Simulation summary

Crystal	Space group	Case	Functional	Remark	Result	measured
tetragonal vanadyl molybdate	I4mm, tetragonal	-	PBEsol	-	mean density of states in a window of roughly ±0.2 eV centred on E$_F$ 0.289 states/eV per atom	-
tetragonal CdSnGe$_2$O$_4$	I4mm, tetragonal	-	HSE06	-	calculated energy gap 0.7 eV	-
rhombohedral cobaltic fluoride	R$\bar{3}$c, rhombohedral	-	PBE	doubtful	mean density of states in a window of roughly ±0.2 eV centred on E$_F$ 0.857 states/eV per atom; maximum atom-resolved spin moment 1.842 μB	ordered moment = 4.4 μB (rhombohedral VF3 type, for Co, neutron diffraction)
zinc-blende gallium mononitride	F$\bar{4}$3m, cubic	+0.75% uniaxial strain parallel to [111]	PBE	-	total energy per atom referenced to zero strain 0.670 meV atom⁻¹; uniaxial stress (+ tensile, − compressive) 2.531 GPa	-
orthorhombic Si$_2$GeO$_6$	C222, orthorhombic	(001) plane strained biaxially by +1.5%	PBEsol	doubtful	orientationally averaged effective hole mass (harmonic average) 2.801 m_e	-
tetragonal IrNiCu$_2$	P4mm, tetragonal	-	PBEsol	-	atomic volume 12 Å³ per atom	-
BaSrHfTiO6	Pmmm	-	PBEsol	without LO-TO splitting	top zone-centre optical mode 789 cm⁻¹	-
monoclinic CaMgZn$_4$As$_4$	P2/m, monoclinic	sheared by +2.25% between the [100] and [010] axes	PBEsol	doubtful: the gap is so narrow that the bands may be crossed or inverted	calculated lowest direct band-gap energy E$_{dir}$ 0.160 eV	-
FeGe2	P4/mmm	-	MACE-MPA-0 (machine-learned potential)	-	atomic volume 14 Å³ per atom	-
monoclinic MoTa$_2$VO$_8$	Cm, monoclinic	-	HSEsol	-	net magnetic moment μ 0.2 μB per atom	-
trigonal Hf$_3$ZrS$_4$Se$_4$	P3m1, trigonal	-	PBE	-	calculated energy gap 0.5 eV	-
AlBN2	R3	-	PBE+D3(BJ)	-	orientationally averaged effective hole mass (harmonic average) 1.365 m_e	-
trigonal Zn$_2$SSe	P3m1, trigonal	P3m1 atomic arrangement with 12% mixed pairs	LDA	doubtful: it includes the strain energy of another functional's geometry	E − E(P3m1 order, 38% unlike pairs) -0.380 meV atom⁻¹	-
trigonal W$_2$Se$_3$Te	P3m1, trigonal	-	optB88-vdW	-	average electron effective mass 0.49 m_e	-
cubic K$_2$AgFeF$_6$	Fm$\bar{3}$m, cubic	-	PBE	not the ground state	maximum atom-resolved spin moment 4.094 μB	-
monoclinic MnFe$_3$	C2/m, monoclinic	+4.5% uniaxial strain parallel to [001]	PBE	-	atomic volume 11 Å³ per atom	-